compound & symmetry & system & functional & remark & maximum spin magnetic moment on a single atom [Bohr magnetons] \\
\hline
Ba$_2$CrNbSO$_5$ & I4mm, tetragonal & - & OFR2 & not the ground state & 2.727 \\
Ba$_2$SrMn$_2$O$_8$ & R-3m, rhombohedral & (0001) biaxial strain, ε = +1.5% & TASK & - & 1.890 \\